{"formula": "Sr7Bi3O2", "sg": "I4/mmm", "xc": "r2SCAN meta-GGA", "volume [Å³/atom]": 30.3}
{"formula": "tetragonal chalcocite (dicopper sulfide)", "case": "temperature: 600, bands: hse06, carriers: electrons, doping: 19", "xc": "perturbation theory (r2SCAN)", "ion-clamped dielectric constant passed to AMSET": 11.7}
{"formula": "Sr2Zn7Al", "sg": "P-4m2", "xc": "r2SCAN meta-GGA", "ρ_calc [g/cm^3]": 5.45, "E_hull (compound itself excluded from the hull) [meV per atom]": 18, "cohesive energy per atom [eV atom⁻¹]": 2.01, "D(EF) [per eV per atom]": 0.45}
{"formula": "Sc3IrSi3", "sg": "Pnma", "xc": "r2SCAN meta-GGA", "bulk modulus K [GPa]": 135}
{"formula": "La2Zr2O5S2", "sg": "I4/mmm", "xc": "r2SCAN meta-GGA", "shear modulus [GPa]": 53, "elastic modulus (E) [GPa]": 139}
{"formula": "YSc2S3", "sg": "P-3m1", "xc": "r2SCAN meta-GGA", "r2SCAN pairing gap variation over the Fermi surface, with spin-orbit correction if any [%]": 52, "r2SCAN London penetration depth λL in the clean limit, including any SOC correction [nm]": 43, "intrinsic coherence length ξ0 (r²SCAN, SOC-corrected where applicable) [nm]": 76, "λ⟨ω²⟩ (r2SCAN, with any SOC correction) [meV²]": 292, "logarithmic average phonon frequency ω_log in r2SCAN, including any spin-orbit correction [meV]": 15.6}
{"formula": "Y3Ni2Zn9", "sg": "Immm", "xc": "r2SCAN+rVV10", "ρ_calc [g/cm^3]": 6.98, "E_hull (compound itself excluded from the hull) [meV per atom]": 35, "cohesive energy per atom [eV atom⁻¹]": 3.09, "D(EF) [per eV per atom]": 0.58}
{"formula": "Zr10Sn3Bi3", "sg": "P-62m", "xc": "r2SCAN meta-GGA", "ρ_calc [g/cm^3]": 8.45, "E_hull (compound itself excluded from the hull) [meV per atom]": 8, "cohesive energy per atom [eV atom⁻¹]": 5.12, "D(EF) [per eV per atom]": 0.60}
{"formula": "Cu2GaAlS4", "sg": "I-4", "xc": "Boltzmann equation in r2SCAN+rVV10", "wave-like tunneling fraction of the lattice thermal conductivity at room temperature from the Boltzmann transport equation with r2SCAN [%]": 1.28, "lattice thermal conductivity anisotropy ratio κ_max/κ_min at room temperature (BTE, r2SCAN)": 1.04, "κ_lat along the lowest-conductivity axis (T = 300 K, BTE, r²SCAN) [W/mK]": 8.86, "r2SCAN BTE mode-averaged phonon linewidth normalized by frequency at room temperature [%]": 2.61, "Tr(κL)/3 at room temperature from DFT (r2SCAN) and the Boltzmann transport equation [W/mK]": 9.11}
{"formula": "AlGeO3", "sg": "P-31m", "case": "temperature: 300, mass of: Al, mass: 69.7", "xc": "Boltzmann equation in r2SCAN, with Al's mass set to 69.7", "wave-like tunneling fraction of the lattice thermal conductivity at room temperature from the Boltzmann transport equation in r2SCAN with the mass of one element altered [%]": 1.00, "relative weight of four-phonon processes in the scattering of heat-conducting phonons at room temperature after changing the mass of one atomic species (r2SCAN Boltzmann transport) [%]": 2.0, "phonon mean free path at 50% cumulative lattice thermal conductivity at room temperature (BTE, r2SCAN, one element's mass changed) [nm]": 233.4, "a-axis lattice thermal conductivity κ_lat at room temperature with mass substitution on one element (r2SCAN, phonon BTE) [W/mK]": 47.36, "κl,b (300 K, BTE, r2SCAN, mass substitution on one element) [W/mK]": 47.36, "lattice thermal conductivity along the c axis at room temperature (BTE, r2SCAN, one element's mass modified) [W/mK]": 26.03}
{"formula": "Mg2Sn3O8", "sg": "P4332", "xc": "r2SCAN meta-GGA", "E_f [eV atom⁻¹]": -2.16}
{"formula": "corundum-type Mg4Ta2O9", "xc": "HSE06 hybrid DFT", "κph at room temperature along the most thermally conductive direction, from the BTE at the HSE06 level [W/mK]": 7.85}